Simulation summary

Crystal; System; Theory; Remark; Magnetic moment of the Ti impurity [μ_B]
Ti at the Σ5 (310)[001] symmetric tilt grain boundary of Cu (fcc); solute in place of Cu, solute density per area 1.24 nm⁻²; r²SCAN; the functionals differ on the solute's moment; 0.41